Calculated properties

O_i in amorphous In2O3, charge -1, with O bonded to In at 2.20 Å, In at 2.28 Å, In at 2.30 Å, In at 2.40 Å by DFT (r2SCAN) (remark: a learned potential made the glass; a lower form of another sort isn't counted) → q_Bader of that O -1.04 e